{"compound": "CoAsO₃", "space_group": "R3c, #161", "method": "GGA-PBEsol", "unit-cell edge length a [angstrom]": 5.243, "cell parameter along the c axis [angstrom]": 13.06, "ρ [g/cc]": 5.830, "mean nearest-neighbour (NN) spacing [angstrom]": 1.906, "minimum first-shell coordination distance d_min of O [angstrom]": 1.896, "d_max from O to its first coordination shell [angstrom]": 1.948}
{"compound": "Pb₂GaSbO₆", "space_group": "P4/mmm, #123", "system": "+1% biaxial strain in the (100) plane", "method": "GGA-PBEsol", "theoretical smallest direct gap [eV]": 0.752}
{"compound": "ordered Si₀.₅Ge₀.₅", "space_group": "P6̄m2, #187", "method": "GFN1-xTB (tight binding)", "lowest q = 0 optical phonon frequency ν_opt (minus sign if imaginary) [1/cm]": 47.41}
{"compound": "silicon carbide", "space_group": "P6̄m2, #187", "measured": "SiC (phase not stated): formation enthalpy -15 kcal/mol (298 K)", "method": "RPBE", "formation energy per atom [eV/atom]": 1.1}
{"compound": "aluminum tantalate", "space_group": "Cm, #8", "system": "Cm order with 50% unlike pairs", "method": "LDA", "remark": "doubtful: it includes the strain energy of another functional's geometry", "ΔE relative to the Cmc21 configuration [meV per atom]": -15.10}
{"compound": "Li2VSe2", "space_group": "P-4m2", "system": "spins alternating (110) planes", "method": "LAK", "density of states within about 0.4 eV of the Fermi energy [states/eV per atom]": 0.496, "largest local magnetic moment (spin contribution) [Bohr magnetons]": 2.246}
{"compound": "TiPt2NiSi4", "space_group": "Pm", "system": "+2.25% uniaxial strain along [010], other dimensions held", "method": "GGA-PBE", "mean nearest-neighbour (NN) spacing [angstrom]": 2.439, "minimum first-shell coordination distance d_min of Pt [angstrom]": 2.436, "d_max from Pt to its first coordination shell [angstrom]": 3.020}
{"compound": "ordered AlSb₀.₂₅As₀.₇₅", "space_group": "P3m1, #156", "method": "GGA-PBEsol", "directionally averaged hole effective mass (harmonic mean) [mₑ]": 0.263, "polycrystalline shear modulus in the Voigt-Reuss-Hill approximation [GPa]": 34.66, "isotropic Young's modulus in the Voigt–Reuss–Hill (VRH) scheme [GPa]": 88.55, "elastic stiffness constant C11 [GPa]": 117.0, "elastic stiffness constant C12 [GPa]": 45.31}